{"compound": "amorphous Si3N4 (NH2: 4.3 nm⁻², NH: 4.3 nm⁻²)", "system": "surface N atom (bonded to 3 Si, and to O of the adsorbate; 1.5 Å below the adsorbate-free surface's top heavy atom) beside intact adsorbed O3, coverage 0.86 per nm²", "method": "PBEsol ΔSCF on r2SCAN+rVV10 geometries", "remark": "its lab check passed, but had no case like this; one small patch, and a learned potential made the glass; the surface is metastable, as it has a lower form; at best metastable, as a reacted form is lower", "core-level N 1s binding energy (from the vacuum level of the adsorbate-free surface, calibrated to one measured line) [eV]": 404.05, "core-level N 1s binding-energy shift (relative to the substrate's own line) [eV]": 2.89}
{"compound": "dehydrated amorphous SiO2 surface exposing strained silicon atoms and bearing 1.4 free OH groups per square nanometer", "system": "N atom (bonded to 2 C and Hf; accepting an H bond from O) of intact adsorbed Hf(NEtMe)4, coverage 0.69 per nm²", "method": "r2SCAN ΔSCF on r2SCAN+rVV10 geometries", "remark": "its lab check passed, but had no case like this; one small patch, and a learned potential made the glass; the surface is metastable, as it has a lower form; at best metastable, as a reacted form is lower", "core-level N 1s binding energy (from the vacuum level of the adsorbate-free surface, calibrated to one measured line) [eV]": 403.48}